Mg2Cu3Ga4 (Fmmm) was studied in r2SCAN, where its PDOS(EF) of copper 3d orbitals per eV per atom of Cu equals 0.11, its PDOS(EF) of gallium 4s orbitals per eV per atom of Ga equals 0.14 and its PDOS(EF) of gallium 4p orbitals per eV per atom of Ga equals 0.33.
Fe5Ir3 (Cmmm) was studied in r2SCAN, where its reflectivity (450 nm) equals 52 %, its reflectivity (550 nm) equals 51 %, its reflectivity (633 nm) equals 53 % and its reflectivity (650 nm) equals 53 %.
Sr3Pd7In2 (R-3m) was studied in r2SCAN, where its occupation n_4d per Pd atom equals 9.5, its mean energy of the filled palladium 4d states measured from the Fermi level equals -2.76 eV, its occupation n_5s per In atom equals 1.2, its mean energy of the filled indium 5s states measured from the Fermi level equals -6.02 eV, its occupation n_5p per In atom equals 2.2 and its mean energy of the filled indium 5p states measured from the Fermi level equals -3.21 eV.
NbNi2TeSe2 (P21/m) was studied in r²SCAN+rVV10, where its average Bader charge of Ni equals 0.05 e, its average Bader charge of Nb equals 1.40 e, its average Bader charge of Te equals -0.36 e and its average Bader charge of Se equals -0.58 e.
Within r2SCAN, Nb3WMo (C2/m) is found to have an ωp of 6.38 eV, a Fermi velocity vF (rms) of 6.23 ×10⁵ m/s, a bulk resistivity × electron mean free path of 8.14 ×10⁻¹⁶ Ω m², a minimum unscreened plasma frequency of 6.10 eV, a maximum plasma frequency of 6.85 eV and a best-axis ρλ of 7.24 ×10⁻¹⁶ Ω m².
Sc2Pd2Ge3 (Cmcm) was studied in r2SCAN, where its imaginary part of the interband dielectric function at 0.5 eV equals 38, its imaginary part of the interband dielectric function at 0.75 eV equals 26, its imaginary part of the interband dielectric function at 1 eV equals 24, its imaginary part of the interband dielectric function at 1.25 eV equals 23, its imaginary part of the interband dielectric function at 1.5 eV equals 25 and its imaginary part of the interband dielectric function at 2 eV equals 21.
Within r2SCAN, ErCd (Pm-3m) is found to have a stiffness coefficient c11 of 87.4 GPa, a stiffness coefficient c12 of 54.7 GPa and a stiffness coefficient c44 of 49.9 GPa.
Within r2SCAN, Ta5Nb2Pt (C2/m) is found to have an ωp of 4.40 eV, a Fermi velocity vF (rms) of 4.17 ×10⁵ m/s, a bulk resistivity × electron mean free path of 11.5 ×10⁻¹⁶ Ω m², a minimum unscreened plasma frequency of 4.12 eV, a maximum plasma frequency of 4.64 eV and a best-axis ρλ of 10.4 ×10⁻¹⁶ Ω m².
Nb5Mo4Rh (P4/mmm) was studied in r2SCAN, where its dNN(Nb–Mo) equals 2.74 Å and its dNN(Nb–Rh) equals 2.79 Å.
Within r²SCAN+rVV10, CsTaSBr4 (C2) is found to have a splitting of the top two valence bands of 0.04 eV.
Within r²SCAN+rVV10, Rb2GeOSeS (C2/m) is found to have a S NQCC (absolute value) of 26.6 MHz and a highest S NQR frequency of 13.3 MHz.
Within r²SCAN+rVV10, C6H6Cl2N2OPd (P21/c) is found to have a dNN(O–H) of 0.99 Å, a dNN(C–H) of 1.08 Å, a dNN(C–N) of 1.29 Å, a dNN(Pd–N) of 1.98 Å, a dNN(H–Cl) of 2.22 Å and a dNN(Pd–Cl) of 2.30 Å.
Within r²SCAN+rVV10, In2BiTe (Cmcm) is found to have a D(EF) of 0.27 per eV per atom.
La5NiGe3 (P63/mcm) was studied in r2SCAN, where its bulk resistivity times mean free path along the axis where the product is largest equals 48.2 ×10⁻¹⁶ Ω m².
Within r²SCAN+rVV10, K2TlSmI6 (R3) is found to have a dNN(Sm–I) of 3.07 Å, a dNN(Tl–I) of 3.38 Å and a dNN(K–I) of 3.45 Å.
Within r2SCAN, Ti3Co2Zn3 (P-62m) is found to have an interband ε2 averaged over 800–2500 nm of 44.
Within r2SCAN, La3RhPt (P21/m) is found to have an imaginary part of the interband dielectric function at 3 eV of 13 and an imaginary part of the interband dielectric function at 5 eV of 8.4.
Rb2HoBiSe4 (P2/m) was studied in HSE06 (remark: 4f levels left out), where its calculated smallest direct gap equals 2.57 eV.
Within HSE06, Li2VCl4 (Cmmm) is found to have a largest unsigned sphere-projected magnetic moment among vanadium sites of 2.49 μ_B.
RbLaSi(CN2)4 (I-4) was studied in r2SCAN, where its occupation n_4p per Rb atom equals 6.0, its centroid of the occupied Rb 4p PDOS (E_VBM = 0) equals -9.89 eV, its occupation n_5d per La atom equals 1.3, its centroid of the occupied La 5d PDOS (E_VBM = 0) equals -3.47 eV, its occupation n_4f per La atom equals 0.2 and its centroid of the occupied La 4f PDOS (E_VBM = 0) equals -2.25 eV.
LaRhCu2 (Pmmn) was studied in r2SCAN, where its principal component of the electric field gradient at the lanthanum site equals 12.0 ×10²¹ V/m², its quadrupole asymmetry parameter for lanthanum equals 0.65, its La NQCC (absolute value) equals 59.6 MHz, its highest La NQR frequency equals 12.2 MHz, its principal component of the electric field gradient at the rhodium site equals 10.5 ×10²¹ V/m² and its quadrupole asymmetry parameter for rhodium equals 0.82.
Within r²SCAN+U, ZnCoO3 (C2/c) is found to have a Pugh's ratio B/G of 3.08, a speed of longitudinal sound waves of 6.64 km/s, a transverse elastic wave velocity vt of 3.16 km/s, an average speed of sound of 3.55 km/s, a θ_Debye of 491 K and a κ_min of 1.6 W m⁻¹ K⁻¹.
Within r2SCAN, Y2MgRu5Si2 (P4/mbm) is found to have a principal component of the electric field gradient at the silicon site of 1.00 ×10²¹ V/m² and a quadrupole asymmetry parameter for silicon of 0.46.
La6CO3N2 (C2/m) was studied in r2SCAN, where its PDOS(EF) of lanthanum 5d orbitals per eV per atom of La equals 0.36, its PDOS(EF) of lanthanum 4f orbitals per eV per atom of La equals 0.054, its PDOS(EF) of carbon 2p orbitals per eV per atom of C equals 0.090, its PDOS(EF) of oxygen 2p orbitals per eV per atom of O equals 0.030 and its PDOS(EF) of nitrogen 2p orbitals per eV per atom of N equals 0.036.